Computed values

rev-vdW-DF2 predicts that 3-hexyne adsorbed on Ru(0001), with a full layer of H in fcc hollows (coverage 0.99 per nm², intact) (remark: at best metastable, as a reacted form is lower in r2SCAN+rVV10; a bond of the surface opens) has a shortest adsorbate–surface C–Ru distance of 2.08 angstrom. rev-vdW-DF2 gives CH3CHO adsorbed on Ru/Si-terminated CsCl-type RuSi(110) a shortest C-Ru distance (adsorbate C, surface Ru) of 2.23 angstrom, a shortest O-Si distance (adsorbate O, surface Si) of 1.69 angstrom, an internal C-H bond length of the adsorbate of 1.10 angstrom, a d_C–C of the adsorbed species of 1.51 angstrom and an internal C-O bond length of the adsorbate of 1.44 angstrom. vdW-DF2 gives HCHO adsorbed on the clean RuAl(110) surface (coverage 1.00 per nm², intact) a shortest adsorbate–surface C–Ru distance of 2.20 angstrom.